Calculated properties

## amorphous InGaZnO$_{4}$ with a low mass density of 4.75 g cm⁻³, In atom (with a share of the trapped electrons; neighbours O at 2.01, 2.19 and 2.31 Å; nearest metal In at 2.72 Å; 2.7 Å from the defect) at interstitial H (charge -1; as a hydroxyl; nearest metals Zn at 2.6 Å, Zn at 2.6 Å, In at 2.7 Å, Ga at 2.8 Å and Ga at 3.1 Å)
HSE06 on r2SCAN geometries results
remark: such values missed their lab check, which had only other elements; a learned potential made the glass; metals trap two of the electrons, and in HSE06 such forms are almost never as stable as charge +1
indium-115 quadrupolar coupling C_Q: -518 MHz
quadrupole asymmetry parameter η: 0.46